Calculated properties

monoclinic Sc2WMn3(20-1) (No. 12), Sc termination above W and, on the other side, 3 Mn termination above Sc; r²SCAN; average surface formation energy 1.87 J/m²; mean direction-averaged surface stress (tensile positive) 0.2 N/m
Sc4SbS3 (P63/mmc), (10-11) surface, ending in Sb (out of ScSb) over Sc, Sc, S, ScS, Sb (out of ScSb), S, Sc (out of ScSb) and Sc and, on the other side, ending in Sb (out of ScSb) over Sc (out of ScSb), Sc, Sc, S, S, ScS, ScSb, S, Sc (out of ScSb) and Sc; r²SCAN; average surface formation energy 0.96 J/m²; mean direction-averaged surface stress (tensile positive) 1.7 N/m